CrFeSeTe (space group P3m1) by MACE-MPA-0 (machine-learned potential) => wavenumber of the lowest-lying optical phonon at the Brillouin zone centre (negative if imaginary) 94.50 cm⁻¹